amorphous SiO2 film surface with an areal OH density of 4.1/nm², MoCl5 adsorbed on a full inhibitor layer of tris(dimethylamino)(methyl)silane (bound by SiMe(NMe2)3 + H* → SiC5H15N2* + C2H7N; 1.4 per nm²), less one molecule per cell,, supercell area 1.45 nm², p_gas = 10 Pa / transition-state theory on r²SCAN+rVV10 (remark: not checked against measurements; one patch of a glass that a learned potential made; the slab has a lower form; with estimated vibrations) / log10(equilibrium coverage) of the molecularly adsorbed species at 400 °C, as a fraction of sites and with reactions neglected: -4.7